When the reaction C3H9Si* + NH3 → C3H11NSi + H* at a full inhibitor layer of (dimethylamino)trimethylsilane (bound by SiMe3(NMe2) + H* → SiC3H9* + C2H7N; 0.7 per nm²) on methylated a-SiO₂ (SiOCH model) with 2.8 Si-CH₃ and 1.4 OH per nm² (1.45 nm² supercell) is calculated with r²SCAN+rVV10 (remark: this method missed its lab check on layers' densities and losses; one patch of a glass that a learned potential made; the slab may have a lower form), the barrier height measured from the adsorbed state is 1.39 eV, the E_TS relative to the separated reactants is 1.03 eV, the reaction energy from the separated reactants to the adsorbed products is 0.14 eV, the reaction energy from the separated reactants to the separated products is 1.00 eV and the desorption energy of the gaseous by-product is 0.86 eV.

When the reaction Si2H5* → SiH(SiH3)* + H* (decomposition of an adsorbed fragment; the group's H moves to a surface Si atom that is two bonds from its site, and its Si atom bonds to a surface Si atom that is two bonds from its site) at the two atoms of one dimer (Si-Si2H5 and Si-H) on otherwise clean silicon (001)-(2×1) surface (2.36 nm² surface cell) is calculated with HSE06-D3(BJ)//r²SCAN+rVV10 (remark: r2SCAN+rVV10 missed its lab check on barriers; a bare dimer is flat rather than buckled in some state; a lower path may exist; its electronic state is in doubt; other bonds change too), the activation energy barrier (E_a) is 1.19 eV and the reverse activation barrier E_a(rev) is 1.70 eV.

When the reaction F* + H* → HF(g) (recombinative desorption) at the two atoms of one dimer (Si-F and Ge-H) on otherwise H-covered Si(001)-2×1 (2.36 nm² cell) is calculated with rev-vdW-DF2//r²SCAN+rVV10 (remark: r2SCAN+rVV10 missed its lab check on barriers), the reaction barrier is 2.29 eV, the back-reaction barrier from the surface-bound products is 0.06 eV and the overall energy barrier including desorption (largest rise from any state to a subsequent one) is 2.52 eV.

When the etch step (*N)2(*NH)SiH + H2O(g) → (*N)2(*NH)Si(OH) + H2(g) (H2O replacing H) on β-Si3N4(0001) with 6.0 NH2 and 6.0 NH per nm² (1.50 nm² cell) is calculated with HSE06-D3(BJ)//r²SCAN+rVV10 with a CCSD(T) cluster correction (remark: r2SCAN+rVV10 missed its lab check on barriers), the barrier height ΔE‡ above the adsorbed pre-reaction complex is 2.36 eV, the TS energy relative to isolated reactants is 1.80 eV and the energy barrier for the back reaction from the adsorbed product complex is 3.18 eV.

When the reaction C4H4N* + H* → pyrrole at a full inhibitor layer of pyrrole (bound by pyrrole + OH* → C4H4N* + H2O; 3.3 per nm²) on a-HfO₂ (6.7 OH/nm²) (1.19 nm² supercell) is calculated with rev-vdW-DF2//r²SCAN+rVV10 (remark: r2SCAN+rVV10 missed its lab check on layers' densities and losses; one patch of a glass that a learned potential made), the kinetic barrier is 0.48 eV, the ΔE_r (products adsorbed on the surface) is 0.17 eV, the energy of reaction to the separated products is 0.85 eV and the desorption energy of the gaseous by-product is 0.68 eV.

When the reaction CF3C2H4SH → C3H4F3S* + H* (by S-H scission, with the H going to the surface's N) on bare (100) face of TiN (1.16 nm² supercell) is calculated with optB88-vdW//r²SCAN+rVV10 (remark: r2SCAN+rVV10 missed its lab check on barriers), the barrier height measured from the adsorbed state is 0.23 eV and the E_TS relative to the separated reactants is -0.73 eV.